Computed values

RS-DDH run on LaYO3 (Pm-3m) (remark: doubtful: the result may have an error that comes from the set-up or the analysis) finished: 50th-percentile optical transition energy = 7.794 eV
DFT-r2SCAN run on K₆OSe₂ (No. 164), applied [11̄00]–[0001] shear of +3% finished: 50th-percentile optical transition energy = 6.095 eV, energy relative to the unstrained structure = 1.088 meV/atom, shear stress τ = 0.398 GPa